PBE gives the nickel gallium aluminum boride Ni4Ga2AlB2 (No. 123) an energy of formation of -0.22 eV/atom.
LDA gives Sc2Ge2Te5 (P-3m1) (remark: doubtful: it includes the strain energy of another functional's geometry) an energy of formation of -0.66 eV/atom.
r2SCAN predicts that Mg3SSe2 (No. 119) has an energy of formation of -1.53 eV/atom.
PBE+U gives Ba2FeAs2O8 (C2/m) an energy of formation of -2.39 eV/atom.
PW91 gives K2Cd2PSb (P3m1) (remark: doubtful: it includes the strain energy of another functional's geometry) an energy of formation of -0.31 eV/atom.
rev-vdW-DF2 predicts that PdPtSTe (No. 160) has an energy of formation of -0.14 eV/atom.
MACE-MPA-0+D3(BJ) (machine-learned potential) gives the yttrium scandium indium nitride YSc3InN5 (No. 160) an energy of formation of -1.58 eV/atom.
r2SCAN predicts that PbSi2C2Sn (P3m1) (remark: doubtful: it includes the strain energy of another functional's geometry) has an energy of formation of 0.46 eV/atom.